| Crystal | Symmetry | System | Theory | Remark | Result |
|---|---|---|---|---|---|
| aqueous [Fe(HS)(H2O)5]²⁺ ion | - | octahedral, sextet; ligand, in any protonation state: sulfide | ωB97M-V/SMD//B3LYP-D4 with no outer waters | - | Wiberg bond order from Fe to HS 0.86; minimum iron–water Wiberg bond index 0.14; largest Wiberg index between iron and any aqua ligand 0.22 |
| diamond-cubic germanium | - | substitutional manganese atom (Mn(Ge)), total magnetization (μB): 3 for q = 0, 4 for q = -1 | HISS | may be a broken-symmetry spin state; such values missed their lab check | vertical optical emission energy, conduction band to defect, charge 0 before capture 0.77 eV; E_opt (vertical), electron photoionization to the conduction band from charge -1 0.88 eV; photon energy of vertical emission on hole capture at charge -1, if radiative 0.18 eV; E_opt (vertical), hole photoionization to the valence band from charge 0 0.30 eV |
| gas-phase dissociative electron attachment e⁻ + MoCp2Br → MoCpBr + Cp⁻ | - | - | ωB97M-V//ωB97X-D3(BJ) | not checked against measurements | Eth (thermochemical, 0 K) 1.91 eV |
| diamond cubic Si | Fd-3m | Sb on Si's site next to interstitial Cl, net spin 0 μB at charge +2 and 1 μB at charge +1 | HISS | one charge is never the lowest (negative U); the pair isn't bound at some charges; this method missed its lab check | charge-state transition level (2+/+) referenced to the VBM 0.94 eV; charge-state transition level (2+/+) under the CBM 0.48 eV |